First-principles data

With PBEsol, we obtain for the fcc Rh grain boundary (Σ11, asymmetric tilt, planes (441)/(-2-25), rotation axis [1-10]) (remark: the same calculation in r2SCAN missed its lab check; a lower structure may exist; may depend on the cell's size) a grain-boundary energy, γGB of 1.301 J m-2.
Calculations on the recoil ejection of F from the surface of hydrogen-terminated Si0.5Ge0.5 (100)-(2×1) with singly capped dimer atoms, modified by adding 1.6 × 10¹⁴ cm⁻² of HF (F atom 0.23 Å below the topmost atom, with 1 F-Si bond to the surface, 7.8 eV recoil along the outward surface normal, 1.22 nm² cell, 0 K, single trajectory) with r2SCAN molecular dynamics yield a net potential-energy increase ΔEp after 6.25 fs of 1.34 eV, a net potential-energy increase ΔEp after 13.4 fs of 2.93 eV, a net potential-energy increase ΔEp after 20.38 fs of 3.96 eV, a net potential-energy increase ΔEp after 30.88 fs of 5.05 eV, a net potential-energy increase ΔEp after 42.88 fs of 5.84 eV and a net potential-energy increase ΔEp after 56.38 fs of 6.27 eV.
Calculations on an O atom (bonded to 2 Ga and 2 Zn; to 2 Ga and 1 Zn without the defect; 2.53 Å from the defect) at interstitial H (charge -1; as H on metal; nearest metals Ga at 1.7 Å, In at 2.0 Å, In at 2.4 Å, In at 3.2 Å and Ga at 3.4 Å) in amorphous InGaZnO4 with a low mass density of 4.75 g cm⁻³ with LAK on r2SCAN geometries (remark: such values missed their lab check; a learned potential made the glass; usually not the lowest form at this charge) yield a ¹⁷O C_Q of 3.21 MHz.
With HSE06, we obtain for an O vacancy near the interface of SiO2 on the polar faces of 4H-SiC (a-SiO2/4H-SiC(000-1) C-face, interface 2, 5.3 Å into the a-SiO2, site bonded to 2 Si) (remark: one site in one model) a net spin polarization N↑ − N↓ in charge state +2 of 0.00 μ_B and a smallest Si-Si interatomic distance across the vacant site (charge state +2) of 4.90 angstrom.
With ωB97M-V/SMD//B3LYP-D4, we obtain for the aqueous oxidation of the Si-H bond of Si(AsH2)(SiH3)(OH)-H (a cluster model of silicon with arsenic) by H2O2 (microsolvated by 3 additional H2O, c(etchant) = 1 mol/L, oxidation in multiple steps) (remark: this method missed its lab check; in ωB97M-V/SMD it lies below a neighboring minimum, so is no barrier from that side) a ΔG at 25 °C from the separated reactants to the first transition state (Si–O bond formation with hydrogen transfer) of 68.4 kJ mol⁻¹.
Calculations on MoCl5 adsorbed on a full inhibitor layer of aniline (bound by aniline → C6H6N* + ½ H2; 4.5 per nm²), less one molecule per cell, on clean (100)-oriented TiN surface (surface cell area 1.78 nm²) with r2SCAN+rVV10 (remark: not checked against measurements; the adsorbed precursor is ionized, so this holds only at about one per cell) yield a molecular ΔE_ads (negative for binding) of -1.65 eV.
Calculations on an antipolar o-ZrO2 (100) film (Pbca, freestanding, 4 cation layers thick) (10.1 x 5.3 x 5.1 Å reference cell for hkl, uncovered surfaces) with r2SCAN on r2SCAN+rVV10 geometries (remark: not checked against measurements) yield a surface energy per unit area (mean of both faces) of 1.87 J m-2, a relative energy ΔE referenced to monoclinic P21/c bulk of 821.2 meV per cation, an energy of the uncleaved crystal above the bulk monoclinic phase (space group P21/c) of 39.8 meV per cation and an absolute vacuum-level difference between the two surfaces of 0.00 eV.
With DD-PBE0 on HSE06 geometries, we obtain for gold on the silicon site (AuSi) in alpha-quartz SiO2 [#154] (charge -2, spin 1/2, about C1 symmetry, nucleus: O with 1 Si at 1.57 Å and 1 Au at 1.97 Å, 1.97 Å from the atom with the most spin, the lower in isotropic coupling's size of 2 such) an isotropic part of the ¹⁷O hyperfine tensor of -15.7 MHz, an axial component of the ¹⁷O hyperfine tensor, (A∥ − A_iso)/2 of -9.19 MHz, a CQ(¹⁷O) of -4.73 MHz and a net unpaired spin inside the atomic Voronoi polyhedron of 0.055 electrons.
With RPBE, we obtain for W [#229] (under (110)[1-11] shear, all other stress components relaxed) (remark: the same calculation in r2SCAN missed its lab check) an ideal shear strength τ_max (first peak of true stress vs. strain) of 16.9 GPa.
Calculations on the Σ21 (4-21)[11-2] symmetric tilt grain boundary in rock-salt TiC with RPBE (remark: not checked against measurements) yield a work of separation of 2.71 J m-2.
Calculations on an In atom (neighbours O at 2.13, 2.14, 2.15, 2.17, 2.28 and 2.30 Å; nearest metal In at 3.13 Å) in a-In2O3 (quenched structure 1, no defects) with r2SCAN ΔSCF (remark: not checked against measurements; a learned potential made the glass) yield an In 3d core-level shift (CLS) from the mean In binding energy in the pristine film of -0.18 eV.
With LAK on r2SCAN geometries, we obtain for a Ga atom (bonded to 4 O at 1.82 to 1.90 Å) (the lower in coupling of 2 such) in a-Ga2O3 (quenched structure 1, no defects) (remark: such values missed their lab check; a learned potential made the glass) a ⁷¹Ga quadrupole coupling constant (C_Q) of 16.8 MHz.
Calculations on the reaction H2* + I* → HI* + H* on Si-terminated hexagonal MoSi2(10-11) with harmonic transition-state theory on optB88-vdW//rev-vdW-DF2 (remark: the same calculation in rev-vdW-DF2 missed its lab check on barriers; the surface itself rearranges; DFT didn't follow the whole path) yield a lg(kf/s⁻¹) at 200 °C, site-normalised, unit coverages of -2.6, a lg(kf/s⁻¹) at 300 °C, site-normalised, unit coverages of -0.4 and a lg(kf/s⁻¹) at 400 °C, site-normalised, unit coverages of 1.1.
With r2SCAN+rVV10, we obtain for the tetragonal P42/nmc phase of HfO2 with 6.25% Ce on cation sites, the dopants filling neighbouring cation planes one after another, planes normal to the polar phase's b axis (σ = 0, Hf30Ce2O64 supercell) a shortest edge length of the pseudo-cubic unit cell of 5.070 angstrom, an intermediate pseudocubic lattice parameter of 5.072 angstrom and a long-axis lattice parameter of the pseudocubic cell of 5.195 angstrom.
With HSE06 on r2SCAN geometries, we obtain for a Ga atom (bonded to 4 O; 3.03 Å from the defect) at interstitial H (charge -1; as a hydroxyl; nearest metals Ga at 2.5 Å, In at 2.5 Å, Ga at 2.6 Å, Ga at 3.0 Å and Ga at 3.0 Å) in amorphous multicomponent oxide with In, Ga and Zn cations in a mole ratio of 2:3:1 (remark: such values missed their lab check; a learned potential made the glass; it may ionize in a larger cell; metals trap two of the electrons, and in HSE06 such forms are almost never as stable as charge +1) a ⁷¹Ga quadrupole coupling constant (C_Q) of -9.8 MHz.
Calculations on Co at the Σ27 (115)[1-10] symmetric tilt grain boundary in fcc Cu (occupying Cu lattice sites, 3.01 solutes per nm²) with r2SCAN + Landauer transport (remark: this method missed its lab check on pure metals' clean boundaries; may depend on the cell's size; the solute hardly binds there; the solute's site lies off the boundary plane; the functionals differ widely on the added resistance; what a magnetic solute adds depends strongly on the functional; may not be converged; the boundary changed form in its last relaxation) yield a specific resistance of the spin-up channel of 0.252 fΩ m² and an AR_↓ of 0.515 fΩ m².
Calculations on the electron-attachment-induced cleavage of vapor-phase GeF2Cl2 into neutral GeFCl2 and the atomic fluorine anion with r2SCAN-D4//ωB97X-D3(BJ) (remark: not checked against measurements) yield a thermochemical threshold Eth(0 K) of 1.78 eV.
Calculations on Al on Si's site next to interstitial Ni in diamond cubic Si [Fd-3m] (charge 0, spin 1/2, about Cs symmetry, nucleus: Si with 1 Ni at 2.32 Å and 4 Si at 2.35 to 2.45 Å, 2.32 Å from the atom with the most spin) with r2SCAN on HSE06 geometries (remark: the isotropic part lacks core polarization) yield an isotropic hyperfine constant a(²⁹Si) of -15.4 MHz and a ²⁹Si anisotropic hyperfine parameter b (with A∥ = a + 2b) of -9.01 MHz.
Calculations on the reaction TiCp2* → Ti(cyclo[CCHCHCHCH])(Cp)* + H* on Al-terminated Al3Ti(110) with harmonic transition-state theory on optB88-vdW//rev-vdW-DF2 (remark: the same calculation in rev-vdW-DF2 missed its lab check on barriers; the barrier may be too low, as DFT didn't follow the whole path) yield a lg(k_rev/s⁻¹) at 300 °C, site-normalised, unit coverages of 3.4.
Calculations on the gas-phase formation of Cu(SiH3) and HCl from CuCl and SiH4 by silylation with ωB97M-V//ωB97X-D3(BJ) yield an Eckart transmission coefficient for the highest-energy transition state at 100 °C of 2.3, an Eckart transmission coefficient for the highest-energy transition state at 200 °C of 1.6, an Eckart transmission coefficient for the highest-energy transition state at 300 °C of 1.4 and an Eckart transmission coefficient for the highest-energy transition state at 400 °C of 1.3.
With transition-state theory on r2SCAN+rVV10, we obtain for H2 adsorbed on a full inhibitor layer of pyrrole (bound by pyrrole + OH* → C4H4N* + H2O; 2.7 per nm²) on OH-terminated amorphous Al2O3 (7.2 OH nm⁻²) (1.11 nm² supercell, gas pressure 10 Pa) (remark: this method missed its lab check on layers' densities and losses; one patch of a glass that a learned potential made; the slab has a lower form) a log10 of the equilibrium site occupancy (fraction of sites) by the intact molecule at 250 °C, neglecting reactions of -8.2.
With HSE06, we obtain for interstitial hydrogen near the SiO2/Si(110) heterointerface (1.5 Å deep in the Si from interface 1, bonds to 2 Si at charge +1 vs. 1 Si at charge -1) (remark: one site in one model; its depth differs with its charge; this method missed its lab check) a Hubbard U of the defect level, U_eff, with q = 0 as the middle charge state of -0.59 eV.
Calculations on the HI dissociation step (HI* → H* + I*) on IrSi(011) with Si termination in the b < a < c setting with rev-vdW-DF2 (remark: not checked against measurements) yield a reaction energy relative to isolated adsorbed species, without coadsorbate interactions of -1.36 eV.
Calculations on the initial uptake of RuO4 after the inhibitor iodoethane (100 Pa; a layer with a one-molecule gap in each cell wherever it stays) on bare Ru(0001) versus amorphous SiO2 with 4.1 OH per nm² (precursor at 10 Pa) with transition-state theory on optB88-vdW//r2SCAN+rVV10 (no better than guessing on published processes) (remark: r2SCAN+rVV10 missed its lab check on sticking probabilities; first steps on ideal surfaces, not a film's selectivity; one patch of a glass that a learned potential made; the limits are for a further step that takes 1 s or no time; the slab has a lower form; this approach missed its lab check on selectivity; uptake on Ru(0001) may be too high) yield a lower bound on the base-10 logarithm of the uptake rate on Ru(0001) relative to SiO2 at 150 °C of 10.1, a lower bound on the base-10 logarithm of the uptake rate on Ru(0001) relative to SiO2 at 250 °C of 9.0, a lower bound on the base-10 logarithm of the uptake rate on Ru(0001) relative to SiO2 at 350 °C of 8.2, an upper limit of the log10 uptake-rate ratio Ru(0001)/SiO2 at 150 °C of 22.2, an upper limit of the log10 uptake-rate ratio Ru(0001)/SiO2 at 250 °C of 21.1 and an upper limit of the log10 uptake-rate ratio Ru(0001)/SiO2 at 350 °C of 20.3.